rhombohedral ordered GeS₀.₂₅Se₀.₂₅Te₀.₅ (R3m, #160), 3 GPa by DFT (r2SCAN) → calculated lowest direct bandgap 0.534 eV
triclinic BaAg₂GeSSe₃ (P1, #1), +2% [100] uniaxial strain, lateral dimensions fixed by CAM-B3LYP → calculated lowest direct bandgap 4.159 eV
monoclinic ordered MoS₁.₅Se₀.₅ (Pm, #6) by vdW-DF-C09 → calculated lowest direct bandgap 1.460 eV
tetragonal AlGa₂PAs₂ (I-4m2, #119), +3% [100] uniaxial strain, lateral dimensions fixed by DFT (PBEsol) → calculated lowest direct bandgap 0.948 eV